Simulation summary

Calculations on hexagonal niobium copper gallium carbide Nb4CuGaC2 [P-6m2] with r²SCAN yield an interband ε_2 averaged over 800–2500 nm of 44.
Calculations on Sr2CaS3 [P-3m1] with r2SCAN+rVV10 yield a mean Sr Bader volume of 18.5 Å3, a mean Ca Bader volume of 13.7 Å3 and a mean S Bader volume of 34.5 Å3.
With r²SCAN, we obtain for orthorhombic Sr-Ag-In compound SrAg5In2 [Immm] a ρλ along the worst axis of 17.6 ×10⁻¹⁶ Ω m².
With r2SCAN+U, we obtain for orthorhombic copper manganese oxide Cu3Mn4O12 [Immm] a ΔH_f of -1.34 eV per atom.
With r2SCAN+rVV10, we obtain for tetragonal HfRb2Br2Cl4 [I4/mmm] an in-plane electron effective mass m*_ab of 2.4 m0 and a conduction-band effective mass along c of 1.1 m0.
Calculations on tetragonal iron zirconium tantalum oxide FeZrTaO6 [P4_2nm] with r2SCAN+U yield an unsigned on-site spin magnetic moment (Fe, w/ SOC) of 4.05 Bohr magnetons.
Calculations on TmSc3(BO3)4 [P-1] with r²SCAN yield a splitting of the top two valence bands of 0.01 eV.
With r²SCAN, we obtain for tetragonal Sc-Ti-Al compound Sc12TiAl3 [P4/mmm] a shear modulus of 39.7 GPa, a Young's modulus (Y) of 98.5 GPa, a ν of 0.24, a crystallographic density D_x of 3.13 g cm⁻³, a hydrostatic bulk modulus of 63.6 GPa and a universal anisotropic index of 0.49.
With r²SCAN, we obtain for tetragonal V-Mn-Al compound VMnAl [P4/nmm] an imaginary part of the interband dielectric function at 3 eV of 24 and an imaginary part of the interband dielectric function at 5 eV of 10.
Calculations on rhombohedral Ge4P3 [R-3m] with r2SCAN+rVV10 yield a bare Drude plasma energy of 5.52 eV, a lowest principal unscreened plasma frequency of 3.98 eV, a lowest plasmon excitation energy of 18.47 eV, a LSPR quality factor −ε′/ε″ (λ = 633 nm) of 0.26, a solar absorptivity of the opaque material of 29 % and a VLT (10 nm film) of 6 %.
Calculations on tetragonal Sc-Mg-Zr-Ag compound ScMgZrAg [P4mm] with r²SCAN yield a nearest-neighbour bond length d(Mg–Ag) of 2.90 Å, a nearest-neighbour bond length d(Sc–Ag) of 3.01 Å and a nearest-neighbour bond length d(Sc–Zr) of 3.16 Å.
With r²SCAN, we obtain for monoclinic Fe-Ni compound Fe5Ni7 [C2/m] a total magnetic moment per atom of 1.60 μB per atom.
Calculations on FeAl3 [Cmcm] with r²SCAN yield a ΔH_f of -0.17 eV per atom. Measurements on FeAl3 (C2/m) find a formation enthalpy of -105 kJ/mol, or -0.273 eV/atom (298 K).
With r²SCAN, we obtain for tetragonal Ba-In compound BaIn8 [I4/mmm] a ρλ along the worst axis of 20.5 ×10⁻¹⁶ Ω m².
Calculations on Sr2NiSi3 [Pmm2] with r²SCAN yield a position of the reflectivity dip of 580 nm and a reflectivity at the dip wavelength of 35 %.
With r²SCAN, we obtain for trigonal La-Zn-Al compound La3ZnAl2 [P-3m1] an imaginary part of the interband dielectric function at 3 eV of 10 and an imaginary part of the interband dielectric function at 5 eV of 4.8.
With r2SCAN+U, we obtain for triclinic Cu9Ti2O22B6 [P-1] a copper 3d occupation number per atom of 9.2, a copper 3d band centre (filled states only, valence band top at zero) of -3.29 eV, a titanium 3d occupation number per atom of 1.9, a titanium 3d band centre (filled states only, valence band top at zero) of -3.56 eV, a boron 2p occupation number per atom of 1.1 and a boron 2p band centre (filled states only, valence band top at zero) of -5.12 eV.
Calculations on monoclinic sodium thallium zinc iodide NaTlZnI4 [P2_1/m] with r2SCAN+rVV10 yield a zz component of the Zn electric-field-gradient tensor in its principal axis system of 0.89 ×10²¹ V/m², an asymmetry parameter η of the Zn EFG tensor of 0.14, a magnitude of C_Q(Zn) of 2.63 MHz and a highest pure quadrupole resonance frequency of zinc of 0.786 MHz.
With r²SCAN, we obtain for Ca2Pd2Al3 [C2/m] a ρλ along the worst axis of 24.8 ×10⁻¹⁶ Ω m².
With r²SCAN, we obtain for rhombohedral barium scandium rhodium oxide Ba3ScRhO6 [R-3c] a stiffness matrix element C11 of 189 GPa, a stiffness matrix element C12 of 85.1 GPa, a stiffness matrix element C13 of 60.5 GPa, a stiffness matrix element C33 of 245 GPa, a stiffness matrix element C44 of 48.8 GPa and a stiffness matrix element C14 of 6.2 GPa.
Calculations on orthorhombic Cs2LiNdB2O6 [Pbcm] with r²SCAN yield a cesium 5p occupation number per atom of 5.9, a cesium 5p band centre (filled states only, valence band top at zero) of -6.79 eV, a neodymium 5d occupation number per atom of 1.2, a neodymium 5d band centre (filled states only, valence band top at zero) of -2.30 eV, a boron 2p occupation number per atom of 1.1 and a boron 2p band centre (filled states only, valence band top at zero) of -3.60 eV.
With r²SCAN, we obtain for tetragonal Sc-Mn-Zn compound Sc2MnZn [P4/mmm] a volume of 19.0 Å^3/atom.
Calculations on orthorhombic Sr-Pt-Zn compound Sr2Pt3Zn4 [Cmce] with r²SCAN yield a mean atoms-in-molecules (AIM) charge on Sr of 1.36 e, a mean atoms-in-molecules (AIM) charge on Pt of -1.17 e and a mean atoms-in-molecules (AIM) charge on Zn of 0.20 e.
Calculations on orthorhombic Ba-Sc-Bi compound Ba3ScBi3 [Cmce] with r2SCAN+rVV10 yield an electron effective mass along b of 1.7 m0, a conduction-band effective mass along c of 2.0 m0 and a conduction-band effective mass along a of 3.5 m0.
Calculations on tetragonal silver manganese fluoride AgMnF4 [I4_1md] with HSE06 yield a magnitude of the largest Mn magnetic moment within atomic spheres of 3.30 Bohr magnetons.
Calculations on tetragonal Hf-In-Bi compound Hf12In3Bi [P4/mmm] with r²SCAN yield a nearest-neighbour bond length d(Hf–In) of 3.10 Å, a nearest-neighbour Hf–Hf distance of 3.11 Å and a nearest-neighbour bond length d(Hf–Bi) of 3.12 Å.
With r²SCAN, we obtain for orthorhombic hafnium nickel silicide HfNiSi2 [Immm] a bare Drude plasma energy of 2.67 eV, a lowest principal unscreened plasma frequency of 2.47 eV, a lowest plasmon excitation energy of 19.73 eV, a solar absorptivity of the opaque material of 46 %, a VLT (10 nm film) of 22 % and a spectral width of the indefinite-permittivity range of 0.00 eV.
With r²SCAN, we obtain for hexagonal Mg-Zr-Al compound MgZr5Al3 [P6_3/mcm] a zirconium 4d density of states at the Fermi energy per eV per zirconium atom of 1.12 and an aluminum 3p density of states at the Fermi energy per eV per aluminum atom of 0.23.
With r²SCAN, we obtain for monoclinic PuCsH2F6 [C2/c] an unsigned on-site spin magnetic moment (Pu, w/ SOC) of 4.29 Bohr magnetons.
Calculations on tetragonal Sr-Zn-In compound Sr4ZnIn3 [P4/mmm] with r²SCAN yield an imaginary part of the interband dielectric function at 0.5 eV of 56, an imaginary part of the interband dielectric function at 0.75 eV of 20, an imaginary part of the interband dielectric function at 1 eV of 17, an imaginary part of the interband dielectric function at 1.25 eV of 15, an imaginary part of the interband dielectric function at 1.5 eV of 15 and an imaginary part of the interband dielectric function at 2 eV of 11.
With r2SCAN + SOC, we obtain for triclinic TiKHF6 [P1] a valence-band spin splitting of 4 meV and a conduction-electron spin splitting of 0.00 meV.
With r2SCAN+rVV10, we obtain for monoclinic C5H5CuIN3O2 [P2_1/c] a calculated E_gap of 0.81 eV.